{"formula": "Ba3In2O6", "sg": "I4/mmm", "case": "biaxially strained by +2% in the (110) plane, cell otherwise fixed", "xc": "DFT-PBEsol", "min. optical phonon freq. at Γ (imag. as negative) [cm-1]": 40.63, "mean clamped-ion dielectric constant": 4.821, "direction-averaged n(0)": 2.196}